First-principles data

The reaction BuSH → SBu* + H* (by S-H scission; BuSH = butanethiol) on amorphous MoO<sub>3</sub> with 4.1 OH/nm² (model of the native oxide on Mo) (simulation cell cross-section 1.46 nm²) was studied in r2SCAN+rVV10 (remark: this method missed its lab check on barriers; from a constrained structure, not a true saddle; one patch of a glass that a learned potential made), where its E<sub>a</sub> from the adsorbed state equals 1.29 eV and its energy of the transition state with respect to the separated reactants equals 0.40 eV.